{"formula": "Na₂CdS₂", "sg": "P3m1", "case": "(112̄0) face", "xc": "r2SCAN+rVV10", "surface energy [J/m²]": 0.50}
{"formula": "HfVIr", "sg": "Imma", "case": "(013) face", "xc": "r2SCAN", "surface energy [J/m²]": 2.73}
{"formula": "TlSnTe₂", "sg": "P3̄m1", "case": "(101̄2) face", "xc": "r2SCAN+rVV10", "surface energy [J/m²]": 0.35}
{"formula": "Sr₂RhCu", "sg": "R3m", "case": "(0001) face", "xc": "r2SCAN+rVV10", "surface energy [J/m²]": 0.37}
{"formula": "Bi₈Te₃", "sg": "R3̄m", "case": "(011̄8) face", "xc": "r2SCAN+rVV10", "surface energy [J/m²]": 0.48}
{"formula": "Zn₄B₆O₁₃", "sg": "I4̄3m", "case": "(111) face", "xc": "r2SCAN", "remark": "may be polar", "surface energy [J/m²]": 1.34}
{"formula": "Nd8YCr7O24", "sg": "P-1", "case": "(1-10) surface", "xc": "r2SCAN", "surface energy [J/m²]": 1.55}
{"formula": "TiGe11N16", "sg": "Pm", "case": "(20-1) surface", "xc": "r2SCAN", "remark": "may be polar", "surface energy [J/m²]": 1.65}
{"formula": "Ge₂SiSe₆", "sg": "I4̄2d", "case": "(116) face", "xc": "r2SCAN+rVV10", "remark": "may be polar", "surface energy [J/m²]": 0.64}
{"formula": "RuBe₇Ge₈As₁₆", "sg": "P1", "case": "(011̄) face", "xc": "r2SCAN", "remark": "perhaps lowered by a distortion", "surface energy [J/m²]": 0.78}
{"formula": "Pr2CoAl4Si2", "sg": "I4/mmm", "case": "(001) surface, no spin", "xc": "r2SCAN", "surface energy [J/m²]": 0.79}
{"formula": "Na₂Zn₃F₈", "sg": "C2/m", "case": "(111) face", "xc": "r2SCAN", "surface energy [J/m²]": 0.48}
{"formula": "Sc₅Ge₂", "sg": "C2/c", "case": "(110) face", "xc": "r2SCAN+rVV10", "surface energy [J/m²]": 1.53}
{"formula": "Zr₂Se₂S", "sg": "P2₁/m", "case": "(101̄) face", "xc": "r2SCAN+D4", "surface energy [J/m²]": 0.35}
{"formula": "Fe₁₃Ir₃", "sg": "P4/mmm", "case": "(101) face", "xc": "r2SCAN", "surface energy [J/m²]": 2.53}
{"formula": "Sr₉Ca₁₇CdO₂₇", "sg": "R3m", "case": "(011̄2) face", "xc": "r2SCAN", "surface energy [J/m²]": 0.69}
{"formula": "Mg₃Ta₂O₈", "sg": "C2/c", "case": "(021) face", "xc": "r2SCAN", "surface energy [J/m²]": 0.89}
{"formula": "La₃SiN", "sg": "Pnma", "case": "(010) face", "xc": "r2SCAN", "surface energy [J/m²]": 0.79}
{"formula": "silver orthosilicate (Ag₄SiO₄)", "sg": "P4₂/n", "case": "(111) face", "xc": "r2SCAN", "surface energy [J/m²]": 0.59}
{"formula": "Cu2GaTe3", "sg": "Imm2", "case": "(010) surface", "xc": "r2SCAN+rVV10", "surface energy [J/m²]": 0.53}
{"formula": "Zn₂Sn₂SbP₃", "sg": "C2", "case": "(001) face", "xc": "r2SCAN", "surface energy [J/m²]": 0.65}
{"formula": "Co₁₉Si₈B₄", "sg": "C2", "case": "(101̄) face", "xc": "r2SCAN", "surface energy [J/m²]": 2.31}
{"formula": "La2Ni9Al", "sg": "Cmmm", "case": "(130) surface", "xc": "r2SCAN", "surface energy [J/m²]": 1.82}
{"formula": "Sr23Hf4VO32", "sg": "Cmmm", "case": "(001) surface", "xc": "r2SCAN", "surface energy [J/m²]": 0.65}